Computed values

Al2YInN4 in P3m1
functional: LDA
mean electron mass: 0.22 m_e

Ge4SSeTe2 in C2/m
functional: AM05
remark: doubtful: the gap is so narrow that the bands may be inverted
mean electron mass: 0.08 m_e

CrLi3H6 in C2/m
functional: r2SCAN
remark: doubtful
mean electron mass: 1.26 m_e

AlGaIn2N4 in Imm2
functional: GLLB-SC
mean electron mass: 0.17 m_e

C2H5F6N2Bi in P21/c
functional: r2SCAN+D4
mean electron mass: 2.01 m_e

SiCl4 in I-43m, 1.5 GPa
functional: HSE06+D3
mean electron mass: 0.65 m_e

Ga3AlAg4S8 in C2
functional: HSE06
mean electron mass: 0.20 m_e

ZrCuLa3S7 in P63
functional: r2SCAN
mean electron mass: 0.77 m_e

TiAg2S3 in Cc
functional: PBEsol
remark: doubtful
mean electron mass: 1.12 m_e

SrBa3Ge2O6 in P-3m1, biaxially strained by +2% in the (10-10) plane, cell otherwise fixed
functional: r2SCAN
remark: doubtful
mean electron mass: 1.19 m_e

BeRb4AsP in R3m
functional: r2SCAN
mean electron mass: 0.30 m_e

K2NiF4-type TiSr2O4, strained +4.5% in shear between [110] and [001]
functional: SCAN
remark: doubtful
mean electron mass: 0.65 m_e